Q: What does r2SCAN+rVV10 give for MgB (space group R-3m)?
A: The net magnetization is 0.00 μB/atom.

Q: What does r2SCAN meta-GGA give for Mg3Al2Ge3O12 (space group Ia-3d)?
A: The net magnetization is 0.00 μB/atom.